Computed values

RPBE//rev-vdW-DF2 gives O<sub>2</sub> adsorbed on the (10-15) face of ruthenium with an existing adlayer of 1.8 acac/nm² (1.69 nm² cell, acac: acetylacetonate) (remark: the same calculation in rev-vdW-DF2 missed its lab check on clean surfaces; an adsorbed state may be short-lived; only a state on top of the layer, and a chemisorbed one may have been missed; it may split as it lands) a surface binding energy of the adsorbate, E<sub>b</sub> (negative if bound) of -0.06 eV.